{"formula": "Cd2ZnBeSe4", "sg": "I-4", "xc": "r2SCAN meta-GGA", "formation energy [eV/atom]": -0.81}
{"formula": "Ca2Ni7", "sg": "R-3m", "xc": "r2SCAN meta-GGA", "formation energy [eV/atom]": -0.10}
{"formula": "Zr2As", "sg": "I4/mmm", "xc": "r2SCAN+rVV10", "formation energy [eV/atom]": -1.03}
{"formula": "Al3Cr4TiO12", "sg": "R-3", "xc": "r2SCAN meta-GGA", "formation energy [eV/atom]": -2.81}